{"compound": "Cd1 Cl2 I2 Rb2", "space_group": "I4/mmm", "method": "PBEsol", "atomic volume [Å^3/atom]": 35.2}
{"compound": "Ge1 N2 O1 Si1", "space_group": "Cm", "method": "PBE", "a-axis lattice constant [angstrom]": 5.688, "lattice parameter b [angstrom]": 9.200, "lattice parameter c [angstrom]": 5.047}